{"formula": "GeMgO₆Ti₂", "case": "2D sheet", "xc": "GGA-PBEsol", "remark": "doubtful", "electron affinity (EA) [eV]": 4.2}
{"formula": "MoSeS", "case": "sheet", "xc": "PW91", "remark": "doubtful", "electron affinity (EA) [eV]": 4.1}
{"formula": "SnGeSSe", "sg": "R3m", "case": "(11-20) surface, 8.0 Å film", "xc": "PBE0@PBE", "electron affinity (EA) [eV]": 3.4}
{"formula": "ordered Ge₀.₅Si₀.₅O₂", "sg": "#65", "case": "(010) face, slab thickness = 6.1 Å", "xc": "MS2", "electron affinity (EA) [eV]": 5.2}
{"formula": "rhombohedral Bi2Se3", "sg": "R-3m", "case": "sheet, 2 layers", "xc": "HSE06 hybrid DFT", "electron affinity (EA) [eV]": 5.0}
{"formula": "ordered Ga₀.₅Al₀.₅P", "sg": "#160", "case": "(112̄0) face, slab thickness = 7.7 Å", "xc": "r2SCAN+D3(BJ)", "electron affinity (EA) [eV]": 4.3}
{"formula": "niobium nitride (NbN)", "sg": "#109", "case": "(110) face, slab thickness = 7.1 Å", "xc": "GGA-PBE", "electron affinity (EA) [eV]": 2.6}
{"formula": "AlGaI₂P₂Zn", "case": "2D sheet", "xc": "LAK", "remark": "doubtful", "electron affinity (EA) [eV]": 3.3}